Computed values

Zr3BiTe in No. 11 by Meep, on r2SCAN+rVV10 -> WGP ER (λ = 193 nm) 20.9 dB, transmittance of the wire-grid polariser at a wavelength of 193 nm 31 %
Li4Ag4Cd3 in Immm by Meep, on r2SCAN -> WGP ER (λ = 193 nm) 1.7 dB, transmittance of the wire-grid polariser at a wavelength of 193 nm 15 %
Ca5Cu2N4 in P4/ncc by Meep, on r2SCAN+rVV10 with the gap of HSE06 -> WGP ER (λ = 193 nm) 22.9 dB, transmittance of the wire-grid polariser at a wavelength of 193 nm 30 %
Fe2Al13 in P-1 by Meep, on r2SCAN -> WGP ER (λ = 193 nm) 8.5 dB, transmittance of the wire-grid polariser at a wavelength of 193 nm 28 %